Computed values

bare Mo(110), reaction Mo(CO)6 → Mo(CO)6* (between the inhibitors) at a full inhibitor layer of 2,2,6,6-tetramethyl-3,5-heptanedione (enol) (bound by Hthd → C11H19O2* + ½ H2; 1.3 per nm²), 1.54 nm² cell, gas at 10 Pa | transition-state theory on r2SCAN+rVV10 (remark: not checked against measurements; from a constrained structure, not a true saddle; the top may be a constrained point on the way into the layer; with estimated vibrations) | log10(net TOF / s⁻¹) at 150 °C, without competing reactions 3.3 | log10(net TOF / s⁻¹) at 250 °C, without competing reactions 2.3 | log10(net TOF / s⁻¹) at 350 °C, without competing reactions 1.7
H out-diffusion at Al-terminated RuAl(100), 1.4 hydrogen atoms nm⁻², deeper (2.15–4.3 Å) to shallow (≤ 2.15 Å) subsurface site, each the most stable in its range, no quantum tunneling | rev-vdW-DF2 + harmonic transition-state theory (remark: not checked against measurements) | decimal logarithm of the rate constant k in reciprocal seconds at 200 °C 11.1 | decimal logarithm of the rate constant k in reciprocal seconds at 300 °C 11.5 | decimal logarithm of the rate constant k in reciprocal seconds at 400 °C 11.8
reaction Si3H8* → SiH3SiH2* + SiH3* on Si-terminated tetragonal MoSi2(112) precovered with 16.9 Si per nm², slab cell with a surface area of 1.24 nm² | RPBE//rev-vdW-DF2 (remark: the layer has a lower arrangement that the search missed; the surface itself rearranges; counts from the reactant's rearranged layer) | apparent activation energy relative to the gas-phase reactant 1.27 eV | ΔΔE_TS (covered − clean, each vs. gas phase) 0.24 eV
MeOH adsorbate on a clean In0.5Ga0.5As(110) surface, molecular adsorption, coverage 0.69 nm⁻² | r2SCAN+rVV10 (remark: the alloy is an ordered stand-in) | net Bader charge of the adsorbate 0.00 e | vacuum level shift upon adsorption -0.41 eV
adsorbed N(CH3)3 on Ru(0001) | detailed balance with unit sticking on rev-vdW-DF2 (remark: this method missed its lab check on binding energies) | log10 k_des(200 °C) in s⁻¹ 3.8 | log10 k_des(300 °C) in s⁻¹ 6.1 | log10 k_des(400 °C) in s⁻¹ 7.6
reaction 5 Al(C2H5)3(g) + TaCl5(g) → Ta(s) + 5 Al(C2H5)2Cl(g) + 5/2 C2H4(g) + 5/2 C2H6(g) | r2SCAN+rVV10//rev-vdW-DF2 (remark: this method missed its lab check, putting depositions too far uphill) | reaction energy from total electronic energies -1.63 eV | ΔG_rxn (200 °C, each gas at 1 bar) -4.38 eV | ΔG_rxn (300 °C, each gas at 1 bar) -4.94 eV | ΔG_rxn (400 °C, each gas at 1 bar) -5.47 eV
pristine monoclinic HfO2(-111), O atom (bonded to H and C, and to Hf of the surface) of intact adsorbed HCOOH, 0.76 nm⁻² coverage | PBEsol ΔSCF on r2SCAN+rVV10 geometries (remark: not checked against measurements; at best metastable, as a reacted form is lower) | O 1s binding energy shift relative to O bonded to H and C in gas-phase HCOOH -2.50 eV
the gas-phase oxidative addition Rh(acac) + CH4 → RhH(acac)(CH3), acac: acetylacetonate | ωB97M-V//ωB97X-D3(BJ) | Eckart κ(T) at T = 100 °C for the highest TS of the reaction on the singlet surface 1 | Eckart κ(T) at T = 200 °C for the highest TS of the reaction on the singlet surface 1 | Eckart κ(T) at T = 300 °C for the highest TS of the reaction on the singlet surface 1 | Eckart κ(T) at T = 400 °C for the highest TS of the reaction on the singlet surface 1
amorphous porous organosilicate (SiCOH) with a 2:3 molar ratio of methyl groups to silicon (Si27C18O45H54 structural model), reaction Si-O + H2 → Si-H + H-O of one molecule with one Si-O bond, at the TS for cleavage of one typical Si–O bond (length 1.61 Å, Si–O–Si angle 143°, Si center bound to 4 O, departing O to 2 Si) | r2SCAN+rVV10 (remark: the glass is a bond-switching model) | Bader effective charge of the Si being attacked 3.22 e | atoms-in-molecules (AIM) net charge of the leaving oxygen -1.56 e | net Bader charge on the reacting molecule's attacking H -0.62 e | Bader charge of the transferred hydrogen 0.59 e
InGaZnO4 in the amorphous state, O atom (bonded to 2 In and 1 Ga; to 3 In and 1 Ga without the defect; 3.47 Å from the defect) at interstitial H (charge -1; as a hydroxyl; nearest metals Ga at 2.4 Å, Ga at 2.6 Å, Zn at 2.9 Å, In at 2.9 Å and Zn at 3.0 Å) | HSE06 on r2SCAN geometries (remark: such values missed their lab check; a learned potential made the glass; it may ionize in a larger cell; metals trap two of the electrons, and in HSE06 such forms are almost never as stable as charge +1; includes a lasting rearrangement of the glass) | ¹⁷O quadrupole coupling constant (C_Q) 4.56 MHz
gas-phase reaction AlCl2(NHMe) → AlHCl2 + HN=CH2 | ωB97M-V//PBE0-D3(BJ) (remark: not checked against measurements; the saddle lies below the separated products) | enthalpy of activation at 298 K (one step) 168.2 kJ/mol | Gibbs activation energy of the one-step reaction at 298 K and 1 bar 172 kJ/mol | Gibbs activation energy of the one-step reaction at 500 K and 1 bar 174 kJ/mol | Gibbs activation energy of the one-step reaction at 700 K and 1 bar 176 kJ/mol
dissociation of HfH4⁻ into HfH3 and H⁻ in the gas phase | ωB97M-V//ωB97X-D3(BJ) (remark: not checked against measurements) | fragmentation energy at 0 K 3.13 eV
IrF6 adsorbed on Ir(211) with an Al precoverage of 3.7 nm⁻², slab cell with a surface area of 1.09 nm² | rev-vdW-DF2 (remark: the surface itself rearranges; it may split as it lands) | net Bader charge of the adsorbate -2.42 e | Δφ on adsorption 1.50 eV | highest adsorbate normal-mode frequency (harmonic approximation) 622 cm-1
exchange reaction RhCl(CO)2(g) + SiH2Cl2(g) → RhH(CO)2(g) + SiHCl3(g) | PBE0-D3(BJ)//ωB97X-D3(BJ) (remark: not checked against measurements) | enthalpy change at 298 K from the separated reactants to the singlet activated complex of step 2 of 2 -55.3 kJ/mol
polar orthorhombic (Pca21) Hf0.75Zr0.25O2 with Sc on 6.25% of the cation sites and compensating vacancies on 1.56% of the O sites, zero stress, single Hf23Zr7Sc2O63 SQS, single domain, axis 1 ∥ long axis, axis 3 ∥ P (fluorite reference) | hybrid DFT (HSE06) (remark: not checked against measurements) | piezoelectric charge constant d33 -1.4 pm/V | piezoelectric charge constant d31 -3.4 pm/V | piezoelectric charge constant d32 -1.7 pm/V | piezoelectric charge constant d15 -3.2 pm/V | piezoelectric charge constant d24 6.1 pm/V | d33,f (clamped film, along c) -2.82 pm/V
dried a-SiO2 with strained, exposed Si atoms and 1.4 free OH groups per nm², W atom (in F5W; bonded to 5 F, and to O of the surface) of reacted WF6 (split into F5W (on O) and F (on Si)), 0.69 nm⁻² coverage | r2SCAN on r2SCAN+rVV10 geometries (remark: one small patch, and a learned potential made the glass; the surface is metastable, as it has a lower form; other products may be lower; less sure, as electrons probably drifted into a level that the hole pulls down) | Bader charge on W in the core-hole state, including the charge of the hole 3.21 e | Bader electrons gained by the adsorbate upon core-hole creation (overestimates the charge transfer) 0.48